Formula	Symmetry	Theory	Result
rhombohedral ordered Hf0.5Zr0.5C	R-3m	DFT (r2SCAN)	Hf-5d N(EF) per eV per Hf atom 0.071; Zr-4d N(EF) per eV per Zr atom 0.084; C-2p N(EF) per eV per C atom 0.16
olivine-type lithium zinc chloride	-	DFT (r2SCAN)	VB1–VB2 splitting 0.00 eV
monoclinic Mn2Zr3Se8	C2/m	hybrid DFT (HSE06)	calculated electronic band gap 1.1 eV
orthorhombic Cs2MgSe2	Ibam	r2SCAN+rVV10	rate of change of the band gap with pressure 170 meV/GPa; calculated volumetric deformation potential of the energy gap -3.71 eV; calculated direct-gap volume deformation potential aV -4.47 eV; bulk modulus (K) 21.9 GPa
Li3Tb2YS6	C2/m	r2SCAN shifted to the HSE06 gap	static refractive index n(0) 2.32; electronic contribution to the dielectric constant 5.39; index of refraction at 589 nm 2.44; Δn(λ → ∞) 0.093; Δn at 589 nm 0.114; Abbe value 15
tetragonal Ti2CoIr2CuGa2	P-4m2	DFT (r2SCAN)	elastic constant C11 323 GPa; elastic constant C12 104 GPa; elastic constant C13 180 GPa; elastic constant C33 244 GPa; elastic constant C44 110 GPa; elastic constant C66 33.6 GPa
orthorhombic Mg4GaSn3	Pmm2	DFT (r2SCAN)	Re(ε) at 633 nm 7.6; imaginary part of the dielectric function at 633 nm 32
Y4AgSe2S	P2/m	DFT (r2SCAN)	elastic constant C46 20.3 GPa